First-principles data

According to PBE0-D3(BJ)//ωB97X-D3(BJ), the gas-phase dissociative electron attachment e⁻ + BCl2(OiPr) → BCl(OiPr) + Cl⁻ (remark: not checked against measurements) has a thermochemical threshold energy at 0 K of 1.55 eV.
According to DFT (r2SCAN), a Ga atom (bonded to 4 O; 3.57 Å from the defect) at an O vacancy holding one H (charge -1; as H on metal; the missing O was bonded to 2 In and 1 Zn; nearest metals Zn at 1.4 Å, Ga at 1.5 Å, In at 2.4 Å, Zn at 2.9 Å and Zn at 3.5 Å) in a-InGaZnO4 model prepared by cooling at 3 K/ps (remark: such values missed their lab check; a learned potential made the glass; metals trap two of the electrons, and in HSE06 such forms are almost never as stable as charge +1) has a quadrupole coupling C_Q of ⁷¹Ga of -28.5 MHz and a field-gradient asymmetry η of 0.74.
At the rev-vdW-DF2 level, Rh(acac)(CO)* → Rh(CO)* + acac* on Rh(111) (acac: acetylacetonate) shows a Rh-O distance in the transition state (breaking bond) of 2.71 Å, a magnitude of the transition state's imaginary frequency (rigid slab) of 33 cm-1, a net Bader charge on the adsorbate in the transition state of -0.43 e and a zero-point correction to the forward barrier of -0.03 eV.
According to r2SCAN+rVV10, Sn(NMe2)4 adsorbed on dried amorphous SiO2, with strained, exposed Si and 1.4 free OH per nm² (coverage 0.69 per nm², intact) (remark: one small patch, and a learned potential made the glass; the surface is metastable, as it has a lower form) has a shortest bond from adsorbate Sn to surface O of 2.05 Å, a shortest bond from adsorbate N to surface Si of 1.84 Å, a largest change in Sn-N bond length on adsorption of 0.305 Å, a largest change in C-N bond length on adsorption of 0.035 Å and a largest change in C-H bond length on adsorption of -0.018 Å.
According to DFT (r2SCAN), a Zn atom (bonded to 3 O and 1 H; to 4 O without the defect; 1.83 Å from the defect) at an O vacancy holding one H (charge +1; as H on metal; the missing O was bonded to 1 In and 3 Zn; nearest metals Zn at 1.9 Å, Zn at 1.9 Å, Zn at 1.9 Å, In at 2.4 Å and Zn at 3.4 Å) in a-In–Ga–Zn–O with cation ratio In:Ga:Zn = 1:1:4 (remark: such values missed their lab check; a learned potential made the glass) has a quadrupole coupling C_Q of ⁶⁷Zn of 25.8 MHz and a field-gradient asymmetry η of 0.36.
At the transition-state theory with Eckart tunneling on PW6B95-D3(BJ)//ωB97X-D3(BJ) level, the gas-phase protolysis Mo(CH2CHCH2)Cp(CO)2 + N2H4 → Mo(NH2NH)Cp(CO)2 + CH3CHCH2 (remark: the same calculation in ωB97M-V missed its lab check on rates) shows a log10 of the rate constant in cm³ molecule⁻¹ s⁻¹ (100 °C, high-pressure limit) of -30.1, a log10 of the rate constant in cm³ molecule⁻¹ s⁻¹ (200 °C, high-pressure limit) of -26.8, a log10 of the rate constant in cm³ molecule⁻¹ s⁻¹ (300 °C, high-pressure limit) of -24.6 and a log10 of the rate constant in cm³ molecule⁻¹ s⁻¹ (400 °C, high-pressure limit) of -23.0.
According to transition-state theory on rev-vdW-DF2//r2SCAN+rVV10, the reaction Hf(NMe2)4 → Hf(NMe2)3* + NMe2* (Hf(NMe2)4 = tetrakis(dimethylamido)hafnium) at a full inhibitor layer of butylphosphonic acid (bound by BuPO3H2 → PC4H10O3* + H*; 3.8 per nm²) on bare C54-TiSi2(001) slab (1.57 nm² cell, gas at 10 Pa) (remark: not checked against measurements; from a constrained structure, not a true saddle; the slab has a lower form; the top may be a constrained point on the way into the layer; with estimated vibrations) has a log10 of the rate constant of the reaction from the adsorbed state in s⁻¹ (250 °C) of -13.7.
According to ωB97X-D3(BJ), gaseous ZrCp(OH)⁻ (quartet, anion of: (cyclopentadienyl)(hydroxo)zirconium) (remark: a ground state's spin is unsure) has a shortest Zr-C distance (center to ligand) of 2.425 Å, a longest Zr-C distance (center to ligand) of 2.513 Å, a Zr-O distance of 2.013 Å and a Cp-Zr-O angle of 157 degrees.
At the r2SCAN ΔSCF level, the (Li_Zn + Al_Zn) complex in wurtzite ZnO (charge 0, atom: Al with 4 O at 1.76 to 1.80 Å, part of the defect) (remark: such values missed their lab check, which had only other elements) shows a core-level Al 2p binding-energy shift (relative to Al on Zn's site at charge +1) of -0.53 eV, an initial-state part of the Al 2p shift (relative to Al on Zn's site at charge +1) of -0.55 eV and a final-state (screening) part of the Al 2p shift (relative to Al on Zn's site at charge +1) of 0.02 eV.
At the LAK + Boltzmann transport with a constant relaxation time level, HfRe2 (space group P63/mmc) (r2SCAN structure) (remark: the same calculation in r2SCAN missed its lab check on Hall coefficients for a constant mean free path) shows an ordinary weak-field Hall coefficient at 295 K (negative if electron-like) (field along a) of -1.21 ×10⁻¹⁰ m³/C, an ordinary weak-field Hall coefficient at 295 K (negative if electron-like) (field along c) of 4.96 ×10⁻¹⁰ m³/C and an ordinary weak-field Hall coefficient at 295 K (negative if electron-like) (averaged over directions) of 0.847 ×10⁻¹⁰ m³/C.
According to DFT-LDA, wurtzite GaN with Sr on 8.33% of the cation sites and Si on 8.33% of the cation sites (stress-free, one quasi-random Ga40Sr4Si4N48 cell) (remark: not checked against measurements) has a longitudinal sound speed along c at open circuit of 7.54 km/s.
At the ωB97M-V//ωB97X-D3(BJ) level, the gas-phase dissociation Zr(MeCp)Me(OMe)⁺ → ZrMe(OMe)⁺ + MeCp (remark: not checked against measurements) shows a dissociation energy at 0 K of 4.76 eV.